We ran PBEsol on TiSiN₂O [No. 8] and found that its maximum zone-centre vibrational frequency of the computational cell is 1027 cm⁻¹ and its hole effective mass (harmonic mean over directions) is 1.522 m_0. We ran PBE on a mercury atom occupying an indium lattice site (Hg(In)) (site 1 of 3) in Au₄In₇Sn [No. 215] (1 in 14) and found that its lattice parameter along the a axis is 6.709 Å, its mean dopant-site bond length (CN = 4) is 2.953 Å and its relative change in mean atomic volume is 0.116 %. When the (001) facet of rutile-type manganous fluoride (8.3 Å film) is calculated with PBEsol (remark: not the ground state), the E_vac − E_CBM is 2.79 eV. When the (001) facet of rock salt indium mononitride (7.0 Å film) is calculated with PBEsol (remark: doubtful), the DOS within ~0.2 eV of EF is 0.126 states/eV per atom.